First-principles data

[r²SCAN] K₂RuONCl₅ (Pnma): computed band gap E_g = 2.16 eV
[r²SCAN] Ba₂Au₄SnGe₃ (P4̄m2): partial DOS of Ba 5d states at E_F per eV and Ba atom = 0.42, partial DOS of Au 5d states at E_F per eV and Au atom = 0.12, partial DOS of Sn 5s states at E_F per eV and Sn atom = 0.068, partial DOS of Sn 5p states at E_F per eV and Sn atom = 0.43, partial DOS of Ge 4s states at E_F per eV and Ge atom = 0.053, partial DOS of Ge 4p states at E_F per eV and Ge atom = 0.55
[r²SCAN] CoFeS4 (P21/c): stiffness coefficient c44 = 97.4 GPa, stiffness coefficient c55 = 89.3 GPa, stiffness coefficient c66 = 82.1 GPa, stiffness coefficient c15 = -11.8 GPa, stiffness coefficient c25 = -12.0 GPa, stiffness coefficient c35 = 20.3 GPa
[r²SCAN] CuCo₄AlSe₈ (F4̄3m): computed E_g (direct) = 0.88 eV
[r2SCAN shifted to the HSE06 gap] CsTbP₄O₁₂ (P2₁) (remark: 4f levels left out): direct absorption onset at α = 1 μm⁻¹ = 8.03 eV, computed blueshift of the absorption onset from the bandgap = 0.81 eV, direct absorption onset at α = 10 μm⁻¹ = 8.78 eV, direct absorption coefficient at 589 nm = 0.00 per μm, ideal solar cell efficiency for a 0.5 μm thick absorber with direct absorption only = 0.0 %
[r2SCAN+rVV10] Rb₅KO₃ (P2/m): d_NN(K–O) = 2.78 Å, d_NN(Rb–O) = 2.78 Å
[r²SCAN] TlBaClF₄ (C2/m): energy above hull (E_hull) = 116 meV/atom, E_coh = 3.93 eV/atom, mass per unit volume = 4.37 g/cm^3, ΔE_f with SOC = -2.644 eV/atom
[r²SCAN] Hf₄SnC₂P (P6̄m2): B_0 = 165 GPa
[r²SCAN] CaCu₂ZnSi (Imm2): atomic volume = 16.8 Å³ per atom
[r²SCAN] NbAuBi (I4/mmm): R(450 nm) = 52 %, R(550 nm) = 49 %, R(633 nm) = 48 %, R(650 nm) = 48 %
[HSE] Ca2Cu4GeSi3 (P-4m2): computed band gap E_g = 0.00 eV
[r2SCAN+U] KNi2O4 (P-1): spacing between the uppermost valence band and the next one of like spin = 0.94 eV
[r²SCAN] Ti₂Ta₂Mo₃ (C2/m): unscreened free-carrier plasma energy ħω_p = 4.36 eV, minimum unscreened ħω_p over polarizations = 3.92 eV, lowest plasmon frequency = 10.55 eV, −ε_1/ε_2 at 633 nm = 0.11, solar absorptivity of the opaque material = 36 %, luminous transmittance of a 10 nm thick film = 19 %
[r2SCAN+rVV10] KSrHgSb (F4̄3m): average electron effective mass = 0.23 mₑ
[r2SCAN+rVV10] KIn₂PuBr₆ (R3): atomic volume = 36.7 Å³ per atom
[r²SCAN] Zr5Fe6Al (Immm): bulk resistivity times mean free path along the axis where the product is largest = 14.9 ×10⁻¹⁶ Ω m², degree of spin polarization of the current = 19 %